First-principles data

## thermal ALD of CoAl on Al/Co-terminated CoAl(110) from Co(CO)3(NO), then Al(CH3)3, then H2, doses: 10 Pa for 2 s then 100 Pa for 10 s then 100 Pa for 10 s, with 5 s purges
a mean-field microkinetic model on optB88-vdW//rev-vdW-DF2 (worse than guessing on published processes) results
remark: this model missed its lab check; growth from the precursor alone may be false; the model has no sink for the precursor's carbon, so any that stays limits growth; saturation is unsure, as dense layers rebuild the surface; self-limited growth
net Al growth per cycle (300 °C): 9.2 atoms/nm²
net Co growth per cycle (300 °C): 8.2 atoms/nm²
net Al growth per cycle (400 °C): 9.1 atoms/nm²
net Co growth per cycle (400 °C): 7.3 atoms/nm²

## thermal atomic layer deposition of Al3Sc on Al/Sc-terminated Al3Sc(111) using Sc(Me-amd)3 followed by AlI3 and then H2, doses: 10 Pa for 2 s then 100 Pa for 10 s then 100 Pa for 10 s, with 5 s purges, Me-amd: N,N'-dimethylacetamidinate
a mean-field microkinetic model on RPBE//rev-vdW-DF2 (worse than guessing on published processes) results
remark: this model missed its lab check; the precursor already loosens a ligand as it lands; the model has no sink for the precursor's carbon, so any that stays limits growth; saturation is unsure, as dense layers rebuild the surface; no growth of Al3Sc; that may be false, as this functional puts deposition too far uphill
net Al growth per cycle (100 °C): -0.12 atoms/nm²
net Sc growth per cycle (100 °C): -0.038 atoms/nm²
net Al growth per cycle (200 °C): -0.19 atoms/nm²
net Sc growth per cycle (200 °C): -0.062 atoms/nm²